SnGe3Si6 [R3m], (0001) in-plane biaxial strain of +2.4% by GFN1-xTB (tight binding) (remark: doubtful: the gap is so narrow that the bands may be crossed or inverted) → calculated VBM–CBM gap 0.02 eV
Ag2CdI4 [P-42m] by r²SCAN → lowest optical phonon frequency at Γ (imaginary shown as negative) 24.99 1/cm
La3TlZn2 [P-3m1] by r²SCAN → mean atomic volume 28.3 Å³/atom
RhNiHg2 [P4/mmm], at the lattice parameters of RhNiZn2 by r²SCAN (remark: without LO-TO splitting) → ω_max(Γ) 331 1/cm
ScBS3 [R-3c] by PET-MAD-S 1.6 (machine-learned potential) → mean atomic volume 19.3 Å³/atom
InHI [Immm] by PBEsol → lowest optical phonon frequency at Γ (imaginary shown as negative) 25.48 1/cm, average high-frequency dielectric constant 7.001, static refractive index n(0) averaged over directions 2.646
Ti3Pb [Cmcm] by BEEF-vdW → D(E) averaged from about 0.4 eV below to about 0.4 eV above EF 1.328 states/eV per atom
NaKBr2 [Fm-3m] by DD-RSH-CAM → calculated lowest direct bandgap 6.723 eV
Mg3Y2Sc [P4/mmm] by MACE-MPA-0 (machine-learned potential) (remark: without LO-TO splitting) → ω_max(Γ) 227 1/cm
SrCaMgAsP [Cmc21] by r²SCAN → avg. distance from As to its 6 NNs 2.950 Å
Rb2Pb2STe2 [C2/m] by LDA (remark: doubtful: it includes the strain energy of another functional's geometry) → ΔEf -0.64 eV per atom
SrNiAuCd [R3m], (11-20) in-plane biaxial strain of +1.5% by PBEsol → mean atomic volume 23.1 Å³/atom